Calculated properties

Compound & System & Functional & Ionization energy [eV] \\
\hline
PtSe8SnZr2 & nanosheet, uniaxially strained by +1.6% along a shortest lattice vector & LDA & 5.66 \\